Relaxed structures from a DFT study of the gas-phase oxidative addition IrCl(CO)3 + CH3CH2I → Ir(C2H5)ClI(CO)3

They can include metastable forms and fragments. Learned potentials proposed many of the starting structures.

A free molecule (5 C, 1 Cl, 5 H, 1 I, 1 Ir and 3 O atoms, singlet), relaxed in ωB97X-D3(BJ):
16
pbc="F F F"
Ir -0.241 0.943 -0.148
C -0.351 -1.156 -0.494
H -1.432 -1.343 -0.529
H 0.032 -1.359 -1.505
C 0.32 -2.071 0.523
H 1.413 -1.924 0.565
H -0.087 -1.917 1.535
H 0.148 -3.128 0.26
C 1.153 0.969 -1.469
O 1.953 0.939 -2.269
C 0.865 0.688 1.38
O 1.519 0.54 2.293
C -0.529 2.963 0.084
O -0.773 4.059 0.183
Cl -1.738 1.137 -1.968
I -2.254 0.659 1.561
